Calculated properties

r2SCAN+rVV10 predicts that a Zr atom (bonded to 4 Cl, and to Ge of the surface) of intact adsorbed ZrCl4 on unpassivated germanium (100) in the p(2×2) tilted-dimer structure (adsorption density 0.78 nm⁻²) has a length of the shortest zirconium–chlorine bond of 2.33 angstrom, a max. Zr-Cl bond distance of 2.51 angstrom, a distance from adsorbate Zr to the bonded surface Ge atom of 2.74 angstrom and a vertical offset Δz from the highest non-H atom of the pre-adsorption surface of 1.9 angstrom. LAK on r2SCAN geometries gives an In atom (bonded to 5 O; 2.60 Å from the defect) at two interstitial H from a split H2 (charge 0; as one H on metal and a hydroxyl; the metals nearest to either H are Zn at 1.7 Å, Zn at 1.8 Å, Zn at 2.2 Å, In at 2.6 Å and In at 2.8 Å) in amorphous In-Ga-Zn oxide (In:Ga:Zn = 2:1:3) (remark: such values missed their lab check, which had only other elements; a learned potential made the glass) a C_Q(¹¹⁵In) of -208 MHz. PBEsol ΔSCF on r2SCAN+rVV10 geometries predicts that a C atom (bonded to 2 O and C) of intact adsorbed acetic acid on AlN(0001), with three F for every four top Al atoms (coverage 1.00 per nm²) (remark: its lab check passed, but had no case like this; the slab has an unscreened polarization field; the slab's own field lowers the top's lines by roughly 0.55 eV against the substrate's; a bond of the surface opens; less sure, as electrons probably drifted into a level that the hole pulls down) has a C 1s binding energy (referenced to the vacuum level of the adsorbate-free surface, calibrated to one measured line) of 296.35 eV. transition-state theory on rev-vdW-DF2//r2SCAN+rVV10 predicts that the reaction O-SiI3* + NH3 → O-SiI2(NH2)* + HI (co-reactant's ligand exchange; following O-H* + SiI4 → O-SiI3* + HI; the grafted Si is bonded to one O of the surface) on (101) surface of α-cristobalite SiO₂ with 4.9 Q³ silanols per nm² (in-plane supercell area of 1.63 nm²) (remark: r2SCAN+rVV10 missed its lab check on barriers) has a log10 of the pseudo-first-order rate constant (s⁻¹) for reaction of a free site with the gas at 1 Torr and 100 °C of 2.3, a log10 of the pseudo-first-order rate constant (s⁻¹) for reaction of a free site with the gas at 1 Torr and 200 °C of 2.4, a log10 of the pseudo-first-order rate constant (s⁻¹) for reaction of a free site with the gas at 1 Torr and 300 °C of 2.5, a log10 of the pseudo-first-order rate constant (s⁻¹) for reaction of a free site with the gas at 1 Torr and 400 °C of 2.6, a log10 surface reaction rate constant (s⁻¹, from the adsorbed state, 100 °C) of 5.6 and a log10 surface reaction rate constant (s⁻¹, from the adsorbed state, 200 °C) of 7.5. PBEsol on rescaled r2SCAN geometries gives decohesion at a (111) layer of tellurium atoms substituting for rhodium in Rh [Fm3̄m] (Γ_Te = 4.0 nm⁻² (1 per 4 primitive 2D cells), cell charge q = 0, cleaved between atomic planes spaced by 2.19 Å) (remark: not checked against measurements) a relaxed cleavage energy (sum over both faces) of 3.68 J/m². DFT-HSE06 gives Se on Si's site next to Te on Si's site in diamond cubic Si [Fd-3m] (in its lowest form at each charge) a (+1/0) charge transition level above the VBM at -1.5% hydrostatic volume change of 1.023 eV, a (+1/0) charge transition level above the VBM at +1.5% hydrostatic volume change of 1.060 eV, an ε(+1/0) − E_VBM at -2% (001) biaxial strain, lowest-energy orientation of 0.867 eV, a Fermi level above E_V at which the stable charge state changes between +1 and 0, for the lowest-energy defect orientation at -1% strain under uniaxial stress along [110] of 0.966 eV and a Fermi level above E_V at which the stable charge state changes between +1 and 0, for the lowest-energy defect orientation at +1% strain under uniaxial stress along [110] of 1.023 eV. DFT-r2SCAN predicts that niobium at the tungsten position complexed with a tungsten vacancy in tungstenite (WS₂) [P6₃/mmc] (2H polytype, at the measured lattice, charge -1, atom: Nb with 6 S at 2.40 to 2.47 Å and 1 W at 3.04 Å, part of the defect) has a QTAIM atomic charge of Nb in the ground state of 1.69 e. rev-vdW-DF2 with HSE06 band edges predicts that strontium at the yttrium position in Y₃Al₅O₁₂ garnet (using elemental reference phases for the atomic chemical potentials) (remark: not checked against measurements) has a formation energy for E_F in the middle of the band gap of 2.96 eV and an energetically most favorable charge state, Fermi level halfway between VBM and CBM of -1 e. DFT-r2SCAN gives the nonpolar orthorhombic Pbcn polymorph of HfO₂ at an Ti cation fraction of 6.25% (polar-phase (001) in-plane lattice, ε_∥ = +2%, this phase in its lowest-energy epitaxial orientation, single quasirandom Hf₃₀Ti₂O₆₄ supercell) (remark: not checked against measurements) an energy above the polar Pca2_1 film of 77.8 meV per formula unit. CCSD(T)//ωB97X-D3(BJ) gives the reaction of SiI(CH₃)₃ with HI to form SiI₂(CH₃)₂ and CH₄ in the gas phase (remark: the same calculation in ωB97M-V missed its lab check on activation energies; its basis overbinds saddles with such heavy atoms, so the barrier is probably too low) an enthalpy of activation at 298 K (singlet pathway, from separated reactants) of 158.1 kJ/mol. rev-vdW-DF2 predicts that an ordered monolayer of the phosphonic acid C11H25O3P (R-PO(OH)2 → RPO3H* + ½ H2, R = undecyl) on clean Ta(110) (remark: this kind of calculation missed its lab check) has a surface density that minimises the energy per adsorbed molecule (3.72, 4.35 and 5.21 compared) of 3.72 molecules/nm². harmonic transition-state theory on optB88-vdW//rev-vdW-DF2 predicts that the reaction Co(acac)3* → Co(acac)2* + acac* on Si-terminated CoSi2(111) precovered with 4.0 Si per nm² (1.49 nm² cell, acac: acetylacetonate) (remark: the same calculation in rev-vdW-DF2 missed its lab check on clean surfaces' barriers; DFT didn't follow the whole path) has a decadic logarithm of the forward rate coefficient in s⁻¹ at 200 °C of 10.1, a decadic logarithm of the forward rate coefficient in s⁻¹ at 300 °C of 10.5, a decadic logarithm of the forward rate coefficient in s⁻¹ at 400 °C of 10.7 and a log10 of the reactive sticking probability at 300 °C of 0.0.